Simulation summary

With r2SCAN with HSE06 band edges, we obtain for O vacancy in YOF in P21/c (remark: further charges may be stable) a unpaired electrons (charge +2) of 0.00, a unpaired electrons (charge +1) of 1, a unpaired electrons (charge 0) of 0.00, a unpaired electrons (charge -1) of 1 and a unpaired electrons (charge -2) of 0.00.

With r²SCAN, we obtain for tetragonal RuTiYSi₂(112) surface in No. 119 (Si-terminated, with YTiRu beneath) a work function of 4.2 eV.